Simulation summary

Nb<sub>4</sub>Pd<sub>4</sub>Si<sub>3</sub>Ge (space group #6) was studied in r2SCAN, where its crystallographic density D<sub>x</sub> equals 8.647 g cm⁻³, its average nearest-neighbour interatomic distance equals 2.509 angstrom, its a equals 6.492 angstrom, its unit cell dimension b equals 3.761 angstrom, its cell length c equals 7.504 angstrom and its interaxial angle β in the conventional cell equals 90.02 degrees.
Y<sub>5</sub>BiSc<sub>2</sub>O<sub>12</sub> (space group #1) was studied in r2SCAN, where its crystallographic density D<sub>x</sub> equals 5.395 g cm⁻³, its average nearest-neighbour interatomic distance equals 2.157 angstrom, its a equals 6.601 angstrom, its unit cell dimension b equals 6.609 angstrom, its cell length c equals 6.613 angstrom and its average distance between Y and its 6 nearest neighbours equals 2.289 angstrom.